r2SCAN run on sodium orthostannate(2-21) (space group P-1, #2), terminated by NaO (out of Na4SnO4) over Na3SnO3 (out of Na4SnO4) and Na4SnO4 finished: outer atoms move out from slab middle (O) = -0.07 Å
r2SCAN run on monoclinic HfO2 (space group P21/c), Sc on Hf's site next to Sc on Hf's site finished: lowest energy found relative to the nearest pair (charge -2, 4.54 Å apart) = -0.05 eV
r2SCAN run on wolframite-type ScNbO4 (space group P2/c), neutral O vacancy, site 4g at 0.28 0.39 0.06, O-rich finished: defect formation energy = 6.16 eV
HSE06 run on ZrSeS2 (space group P21/m) finished: calculated layer band gap = 1.34 eV